First-principles data

According to DFT (r2SCAN), a film with its surfaces parallel to the (110) planes of ScAu (slab thickness of about 14 Å) has a density of states within about 0.2 eV of the Fermi level of 0.774 states/eV per atom.

According to DFT (PBEsol), Pt4CuGa in C2/m has a density of states within about 0.2 eV of the Fermi level of 0.492 states/eV per atom.

At the hybrid DFT (HSE06) level, a (001) film of WCr (about 13 Å thick ({110} on the underlying cubic axes), with Ti for the outermost Cr) shows a density of states within about 0.2 eV of the Fermi level of 0.440 states/eV per atom.

According to DFT (r2SCAN), a (101) slab of Ir3Si in I4/mcm (6.6-Å-thick slab) has a density of states within about 0.2 eV of the Fermi level of 0.781 states/eV per atom.

At the DFT (r2SCAN) level, the (100) surface of TaRh in Pmma (6.8 Å film) shows a density of states within about 0.2 eV of the Fermi level of 1.178 states/eV per atom.

According to DFT (r2SCAN), the (311) surface of L12 TiCo3 in Pm-3m (6.4 Å film) (remark: doubtful) has a density of states within about 0.2 eV of the Fermi level of 0.743 states/eV per atom, a spin polarisation near the Fermi level of -60.07 % and a largest spin moment on one atom of 1.892 μB.

According to optB88-vdW, WMo in Cmme has a density of states within about 0.2 eV of the Fermi level of 0.570 states/eV per atom and a mean Fermi velocity of 7.056 10⁵ m/s.

According to hybrid DFT (HSE06), the (100) surface of SrPd2Si2 in I4/mmm (4.3 Å film) (remark: doubtful) has a density of states within about 0.2 eV of the Fermi level of 0.501 states/eV per atom.

At the DFT (PBEsol) level, the (0001) surface of NpPd3 in P63/mmc (16.5 Å film) shows a density of states within about 0.2 eV of the Fermi level of 2.217 states/eV per atom, a spin polarisation near the Fermi level of 89.68 % and a largest spin moment on one atom of 3.444 μB.

According to DFT (r2SCAN), the (10-10) surface of SrIrZn2 in R-3m (9.9 Å film) has a density of states within about 0.2 eV of the Fermi level of 0.405 states/eV per atom.

At the r²SCAN+D3(BJ) level, an ultrathin sheet of Sb3Se4 in R-3m (1-layer-thick film) shows a density of states within about 0.2 eV of the Fermi level of 0.385 states/eV per atom.

According to optB88-vdW, IrSnS4 in P2/m has a density of states within about 0.2 eV of the Fermi level of 0.463 states/eV per atom.